DFT results

CH2CCHC/ScSi(010) (Sc/Si-terminated, axis convention c < a < b) was studied in r²SCAN+rVV10//rev-vdW-DF2 (remark: the same calculation in rev-vdW-DF2 missed its lab check), where its formation energy referenced to gas-phase CH4 and H2 equals 5.48 eV. Within HISS, amorphous indium gallium oxide (3:1 In:Ga) with one O replaced by N (at an O site originally bonded to In at 2.13 Å, In at 2.21 Å, In at 2.31 Å, In at 2.64 Å, Fermi level at the conduction band minimum, against ½N2 and ½O2) (remark: a learned potential made the glass; not checked against measurements, and a related check on crystals missed; a single hole may be bound too weakly; one site in one model) is found to have a formation energy of the defect in the 0 charge state of 4.68 eV.